{"formula": "InGa2N3", "sg": "Imm2", "case": "(010) surface, 15.0 Å film", "xc": "HSE06@PBE", "VBM depth below vacuum [eV]": 6.61}
{"formula": "PtSeTe", "sg": "P3m1", "case": "sheet, 1L nanosheet", "xc": "r2SCAN+D3(BJ)-ATM", "remark": "doubtful", "VBM depth below vacuum [eV]": 4.97}
{"formula": "antipolar orthorhombic hafnium oxide", "case": "(001) slab, film thickness 15.1 Å", "xc": "GGA-PBE", "VBM depth below vacuum [eV]": 7.18}
{"formula": "NaSbTe2", "sg": "R-3m", "case": "(11-20) surface, 10.9 Å film", "xc": "PBE+D3(BJ)", "VBM depth below vacuum [eV]": 4.51}
{"formula": "Bi2Te2Se", "sg": "R-3m", "case": "sheet, 2-layer slab", "xc": "SCAN", "VBM depth below vacuum [eV]": 5.17}
{"formula": "3C-aluminum nitride", "case": "(110) slab, film thickness 7.8 Å", "measured": "AlN (P63mc): ionisation energy 9.5 eV (air-exposed epitaxial film, unchanged after sputter and anneal, synchrotron ARUPS)", "xc": "SCAN", "VBM depth below vacuum [eV]": 5.70}
{"formula": "GeAsSe", "case": "sheet", "xc": "HSEsol", "VBM depth below vacuum [eV]": 6.30}
{"formula": "ordered GaSe0.875S0.125", "case": "V_Se^0 (site 1 of 3) in a sheet, simulation box of 32 atoms", "xc": "PBE+D3", "VBM depth below vacuum [eV]": 5.42}